DFT results

Compound, Space group, System, Method, Remark, Result
Ti(CH3)(NH)Cl3(ads) → Ti(NH)Cl3(ads) + CH3(ads) on mixed-terminated (N/Ti) TiN(100), -, -, rev-vdW-DF2, this method missed its lab check, activation energy from the adsorbed reactant 0.95 eV
2×1-reconstructed clean Si(001), -, "reaction Ge2H6(g) → Ge2H5* + H* (dissociative adsorption) at the two atoms of one dimer (bare Ge and bare Ge), 2.36 nm² cell", r2SCAN+rVV10, -, "Ge-Ge bond length of the newly formed bond in the product 2.42 angstrom; H–Ge distance for the bond formed in the reaction, in the product 1.54 angstrom"
monoclinic HfO2, P21/c, "Tc on Hf's site, net spin 2 μB at charge +1 and 3 μB at charge 0", HSE06, such energies were too low in their lab check, "vertical emission energy for recombination of a conduction band electron with the defect in charge state +1 2.22 eV; vertical optical ionization energy, electron to the conduction band, initial charge state 0 5.12 eV"
the reaction NHN* → NH* + N* on Ru(0001), -, -, RPBE//rev-vdW-DF2, not checked against measurements, ΔE of reaction with adsorbates at infinite separation -2.11 eV
amorphous indium gallium zinc oxide with an atomic ratio of In:Ga:Zn = 1:1:4, -, "O atom (bonded to 1 Ga and 2 Zn; to 1 Ga and 3 Zn without the defect; 3.63 Å from the defect) at interstitial H (charge -1; as a hydroxyl; nearest metals In at 2.4 Å, Zn at 2.5 Å, In at 2.6 Å, Zn at 2.6 Å and Ga at 3.5 Å)", r²SCAN, "not checked against measurements; a learned potential made the glass; it may ionize in a larger cell; metals trap two of the electrons, and in HSE06 such forms are almost never as stable as charge +1; without the cell's charged background, about 0.2 eV higher per unit of positive charge; with the core hole its sign may differ", initial-state chemical shift of the O 1s binding energy from its mean in the defect-free film -0.28 eV; initial-state ΔBE(O 1s) vs. the same atom without the defect -0.30 eV
an isolated pair of neutral Sr and Re atoms, -, "lowest electronic state found, spin-unrestricted", scalar-relativistic MP2, unlike r2SCAN's, net number of unpaired spins at a separation of 2.6 Å 5
free-standing (100) slab of polar orthorhombic (Pca21) ZrO2 with 6 cation layers, -, "polar axis c, at +1.5% biaxial strain, bare", r2SCAN+rVV10, this method missed its lab check; it may have no barrier to the lower form; only metastable, "interlayer relaxation between cation layers 1 and 2 relative to the bulk (numbered from the surface, averaged over both faces) 1.2 %; interlayer relaxation between cation layers 2 and 3 relative to the bulk (numbered from the surface, averaged over both faces) 0.9 %; interlayer relaxation between cation layers 3 and 4 relative to the bulk (numbered from the surface, averaged over both faces) 0.7 %"
SrCu2Si2, "I4/mmm, no. 139", r2SCAN structure, PBEsol + Boltzmann transport with a constant mean free path, the same calculation in r2SCAN missed its lab check, "ordinary RH (B ∥ a, B → 0, 295 K) 0.640 ×10⁻¹⁰ m³/C; ordinary weak-field Hall coefficient at 295 K with the field along the c axis (negative for electron-like carriers) -0.215 ×10⁻¹⁰ m³/C; orientation-averaged normal Hall coefficient at 295 K (low field, negative for n-type conduction) 0.355 ×10⁻¹⁰ m³/C"
beta-Si3N4, P63/m, "Ti on Si's site next to interstitial H, charge 0, Cs symmetry, local vibrational mode: the highest of 3, mainly a stretch of N-H", r²SCAN, -, fractional contribution of the defect's hydrogen atom to the kinetic energy of the mode 0.94; fractional contribution to the kinetic energy of the mode from one nitrogen atom located 1.03 Å from the defect hydrogen 0.06; polar angle θ of the displacement relative to c (defect H) 90 °
adsorption system SiH3OC(CH3)(CHC(CH3)(O)) on rhodium (211), -, -, detailed balance with unit sticking on RPBE//rev-vdW-DF2, "the same calculation in rev-vdW-DF2 missed its lab check on binding energies; a lower, chelated state may have been missed", common logarithm of the desorption rate coefficient k_des in s⁻¹ at 200 °C 12.0; common logarithm of the desorption rate coefficient k_des in s⁻¹ at 300 °C 13.1; common logarithm of the desorption rate coefficient k_des in s⁻¹ at 400 °C 13.9
underdense amorphous InGaZnO4 of density 4.75 g/cm³, -, "In atom (neighbours O at 2.10, 2.11, 2.14, 2.21 and 2.38 Å; nearest metal Zn at 2.75 Å; 5.88 Å from the defect) at an O vacancy holding one H (charge 0; as H on metal; the missing O was bonded to 2 In and 1 Ga; nearest metals Ga at 1.6 Å, In at 2.3 Å, In at 3.2 Å, Ga at 3.3 Å and In at 3.6 Å)", r²SCAN, a learned potential made the glass; this form is never the stable one in HSE06, integrated s spin density within the atom's PAW sphere 0.004 electrons; p contribution to the atom's net spin in its projector augmented-wave (PAW) sphere 0.003 electrons; d spin density integrated over the atom's PAW sphere 0.001 electrons
non-crystalline TiO2 with 4.1 surface OH groups per square nanometer, -, "reaction O-H* + TiCl4 → O-TiCl3* + HCl at a full inhibitor layer of bis(dimethylamino)dimethylsilane (bound by SiMe2(NMe2)2 + H* → SiC4H12N* + C2H7N; 2.0 per nm²), 1.46 nm² cell, gas at 10 Pa", transition-state theory on rev-vdW-DF2//r2SCAN+rVV10, "not checked against measurements; from a constrained structure, not a true saddle; one patch of a glass that a learned potential made; the products lie above the transition state; with estimated vibrations", "log10(r_net / s⁻¹) per site at 150 °C, competing reactions neglected -2.5; log10(r_net / s⁻¹) per site at 250 °C, competing reactions neglected -1.5; log10(r_net / s⁻¹) per site at 350 °C, competing reactions neglected -0.9"
4H-SiC, P63mc, "interstitial Fe, net spin 3 μB at charge +1 and 2 μB at charge 0, in a metastable form at charge 0", DD-r2SCAN, -, offset ΔQ of the potential energy curve minima for charge states +1 and 0 1.21 amu^½ Å; maximum ionic displacement between the +1 and 0 charge states 0.12 angstrom
"bond-breaking step HCOOH* → CHOH* + O* on bromine-precovered molybdenum (110), 5.3 Br nm⁻²", -, 1.12 nm² cell, r2SCAN+rVV10//rev-vdW-DF2, "the same calculation in rev-vdW-DF2 missed its lab check on clean surfaces' barriers; the barrier may be too high, as the path starts above the reactants' lowest state", ΔETS relative to the clean surface (gas-phase reference for both) 0.66 eV
isolated C adatom on the bare TiC(100) surface, -, -, r2SCAN+rVV10, -, shortest distance to an C atom at the transition state of the lowest-barrier hop 1.38 angstrom; vertical distance above the clean surface's outermost atom at the saddle of the minimum-barrier hop 1.01 angstrom; q_Bader at the saddle point of the easiest hop -0.58 e; absolute Hirshfeld spin moment of the adatom at the saddle point of the easiest hop 0.00 μ_B
amorphous indium gallium zinc oxide with an atomic ratio of In:Ga:Zn = 2:1:3, -, "O atom (bonded to 2 In, 1 Ga and 1 Zn at 1.93 to 2.27 Å), defect-free, quenched sample 1", LAK on r2SCAN geometries, such values missed their lab check; a learned potential made the glass, NQCC C_Q for ¹⁷O -2.34 MHz
free-standing (001) slab of polar orthorhombic (Pca21) Hf0.5Zr0.5O2 with 4 cation layers, -, "polar axis c, Hf and Zr in alternate planes, in-plane lattice relaxed, with areas as cut, bare, faces named by its polarization as cut", one-shot HSE06 on r2SCAN+rVV10 orbitals and geometries, "not checked against measurements; the film left that phase as it relaxed, and what it became depends on the search; the k-mesh can miss a band edge", ionisation energy EI on the P+ side 9.21 eV; ionization potential (IP) of the negative polar face 9.21 eV; χ (P⁺ surface) 3.02 eV; electron affinity of the negative polar surface 3.02 eV; computed electronic band gap (counting any surface states) 6.2 eV
gas-phase reaction Mo(EtCp)2H2 + H2 → Mo(EtCp)H3 + EtCpH, -, -, r2SCAN-D4//PBE0-D3(BJ), not checked against measurements; the saddle lies below the separated products; the products need a change of spin; oxidative addition wasn't searched, "enthalpy of activation, ΔH‡, at T = 298 K for a single step, with separated reactants as the zero of enthalpy 260.3 kJ mol⁻¹"
Al, Fm-3m, "cleavage through a sheet of Mn on Al sites in the (111) plane, 3.63 Mn per nm² or 1 per 4 primitive cells of the plane, neutral cell, cut between atomic planes 2.30 Å apart", RPBE on rescaled r2SCAN geometries, not checked against measurements, "change in work of separation per Mn solute atom vs. the undoped crystal, without surface relaxation 0.27 eV; critical stress σc for rigid cleavage, estimated at the r²SCAN peak-stress opening 12.1 GPa; estimated change in peak cohesive stress (σ_max − σ_max,pure)/σ_max,pure at the r2SCAN peak-traction opening 12.0 %"
vacant O site in amorphous In–Zn oxide (In:Zn = 5:1), -, 174-atom sample no. 4, HSE06 (relaxed in HSE06) + transition-state theory with r2SCAN prefactors, a learned potential made the glass; not checked against measurements; corrected for the glass's own relaxation, log₁₀(D / cm² s⁻¹) in charge state +2 at 100 °C -18.5; log₁₀(D / cm² s⁻¹) in charge state +2 at 200 °C -15.0; log₁₀(D / cm² s⁻¹) in charge state +2 at 300 °C -12.8; log₁₀(D / cm² s⁻¹) in charge state +2 at 400 °C -11.1
*MoI4 + *SiI3 → *MoI3 + *SiI4 on Si-terminated Mo3Si(110), -, -, RPBE//rev-vdW-DF2, "close to its periodic image, so may depend on the cell's size", activation barrier with respect to the separately adsorbed reactants 1.26 eV
the reaction COH* → OH* + C* on Ru/Si-terminated CsCl-type RuSi(110), -, -, r2SCAN+rVV10//rev-vdW-DF2, the same calculation in rev-vdW-DF2 missed its lab check; the surface itself rearranges, activation energy from the adsorbed reactant 1.14 eV
amorphous HfO2 on amorphous InGa3Zn2O8, -, O atom (bonded to 2 Ga at 1.83 to 1.84 Å and 1 In at 2.25 Å; 2.9 Å from the defect's centre; 5.0 Å into the amorphous InGa3Zn2O8 from the interface) at an O vacancy (charge 0; 2.5 Å into the amorphous InGa3Zn2O8 from the interface) in a stack, HSE06 ΔSCF, atoms' shifts narrowly missed their lab check; one small model of the interface, core-level shift (CLS) of O 1s from its mean binding energy inside the pristine (defect-free) amorphous InGa3Zn2O8 0.21 eV
isolated neutral Br–Hg atom pair, -, lowest electronic state found, scalar-relativistic r2SCAN, -, E_HOMO at R = 0.35 Å -4.39 eV; E_HOMO at R = 0.4 Å -4.29 eV; E_HOMO at R = 0.45 Å -3.66 eV; E_HOMO at R = 0.5 Å -2.38 eV; E_HOMO at R = 0.6 Å -3.11 eV; E_HOMO at R = 0.7 Å -2.61 eV